First-principles data

| Formula | Symmetry | Case | Method | Result | observed |
|---|---|---|---|---|---|
| chalcostibite copper antimony disulfide | Pnma | after r2SCAN+rVV10 structural relaxation | an optimally tuned hybrid with spin-orbit coupling | calculated band gap 1.54 eV | optical gap = 1.5 eV (surface oxidised to antimony oxide, optical measurements) |
| B2 RhY | - | - | LAK | Rh spin moment 0.00 μ_B | - |